First-principles data

formula; case; functional; remark; result
Si(100)-(2×1), with one Br on each dimer atom; one impact of a neutral 50 eV Ar atom, incident along the normal, aimed at a point 0.1 Å from the highest atom, which is Br, on a line that passes 0.10 Å from Br 2.1 Å above the top and 0.70 Å from Si at the top, slab at 0 K, depths below the host's highest atom, negative above it; r2SCAN molecular dynamics; one trajectory, not a mean; "distance from the projectile to its nearest atom (at 0.8 fs) 3.88 Å; distance from the projectile to its nearest atom (at 5 fs) 3.23 Å; distance from the projectile to its nearest atom (at 9.2 fs) 2.58 Å; distance from the projectile to its nearest atom (at 13.5 fs) 1.94 Å; distance from the projectile to its nearest atom (at 19.5 fs) 1.35 Å; distance from the projectile to its nearest atom (at 33.1 fs) 2.96 Å"
bare W(100); one impact of a neutral 15 eV He atom, incident along the normal, on a line that passes 1.18 Å from W at the top and 1.79 Å from W at the top, slab at 0 K, depths below the host's highest atom, negative above it; r2SCAN molecular dynamics; one trajectory, not a mean; "distance from the projectile to its nearest atom (at 0.5 fs) 3.48 Å; distance from the projectile to its nearest atom (at 2.9 fs) 2.88 Å; distance from the projectile to its nearest atom (at 5.3 fs) 2.30 Å; distance from the projectile to its nearest atom (at 7.8 fs) 1.77 Å; distance from the projectile to its nearest atom (at 10.5 fs) 1.38 Å; distance from the projectile to its nearest atom (at 11.1 fs) 1.35 Å"
amorphous SiO2 with 4.1 Si-CH3 per nm²; one impact of a neutral 25 eV Ar atom, incident along the normal, aimed at a point 0.1 Å from the highest Si atom, on a line that passes 1.28 Å from H 1.7 Å above the top and 1.40 Å from C 0.8 Å above the top, slab at 0 K, depths below the host's highest atom, negative above it; r2SCAN molecular dynamics; "one trajectory, not a mean; a learned potential made the glass"; "distance from the projectile to its nearest atom (at 1.2 fs) 2.99 Å; distance from the projectile to its nearest atom (at 7.1 fs) 2.42 Å; distance from the projectile to its nearest atom (at 13 fs) 1.97 Å; distance from the projectile to its nearest atom (at 19.1 fs) 1.87 Å; distance from the projectile to its nearest atom (at 25.5 fs) 2.06 Å; distance from the projectile to its nearest atom (at 34.3 fs) 1.66 Å"
uncovered Pt(111) substrate; one impact of a neutral 6.8 eV Xe atom, incident angle 30° (0° = normal), undeflected path 1.11 Å from one Pt and 1.77 Å from a second, both in the top layer, sample at 0 K, depths referenced to the topmost host atom, negative outward; r2SCAN molecular dynamics; one trajectory, not a mean; "distance from the projectile to its nearest atom (at 1.3 fs) 4.47 Å; distance from the projectile to its nearest atom (at 24 fs) 3.89 Å; distance from the projectile to its nearest atom (at 44.4 fs) 3.41 Å; distance from the projectile to its nearest atom (at 65 fs) 3.01 Å; distance from the projectile to its nearest atom (at 86.3 fs) 2.61 Å; distance from the projectile to its nearest atom (at 117.8 fs) 2.18 Å"
graphite(0001); one impact of a neutral 30 eV Ar atom, incident along the normal, aimed at a point 0.1 Å from the middle of the widest gap between the top atoms, on a line that passes 1.32 Å from C at the top and 1.36 Å from C at the top, slab at 0 K, depths below the host's highest atom, negative above it; r2SCAN molecular dynamics; one trajectory, not a mean; "distance from the projectile to its nearest atom (at 64.2 fs) 2.93 Å; distance from the projectile to its nearest atom (at 82.4 fs) 3.19 Å; distance from the projectile to its nearest atom (at 98 fs) 3.58 Å"
clean m-HfO₂(-111); one impact of a neutral 5 eV F atom, θ = 0° from the surface normal, impact parameter b = 0.80 Å (O, depth 1.2 Å) and 1.59 Å (Hf, depth 1.2 Å), T_slab = 0 K, depth = 0 at the topmost host atom, negative above; r2SCAN molecular dynamics; one trajectory, not a mean; "distance from the projectile to its nearest atom (at 1.2 fs) 3.37 Å; distance from the projectile to its nearest atom (at 9.8 fs) 2.93 Å; distance from the projectile to its nearest atom (at 18.2 fs) 2.51 Å; distance from the projectile to its nearest atom (at 26.6 fs) 1.98 Å; distance from the projectile to its nearest atom (at 35.6 fs) 1.59 Å; distance from the projectile to its nearest atom (at 41.1 fs) 1.67 Å"